Calculated properties

- hcp Ag [P63/mmc]: LDA electronic density of states near the Fermi level (within about 0.4 eV) 0.288 states/eV per atom
- CrPd14Te [P4/mmm], neutral palladium vacancy (VPd) (site 5 of 5), calculated in a cell of 32 atoms: PBEsol electronic density of states near the Fermi level (within about 0.4 eV) 1.208 states/eV per atom, spin polarization near the Fermi level 18.77 %, net spin magnetisation per cell 5.23 Bohr magnetons, largest atomic spin magnetic moment 3.022 Bohr magnetons
- Ti5Al2CN2 [R-3m], neutral Ti vacancy (next to 3 C), 40-atom cell: PBEsol electronic density of states near the Fermi level (within about 0.4 eV) 0.553 states/eV per atom
- 1T-TaS2, chromium substitutional on tantalum (CrTa), site fraction 1/9: r2SCAN-L electronic density of states near the Fermi level (within about 0.4 eV) 0.436 states/eV per atom, spin polarization near the Fermi level -5.30 %, net spin magnetisation per cell 2.428 Bohr magnetons, largest atomic spin magnetic moment 2.568 Bohr magnetons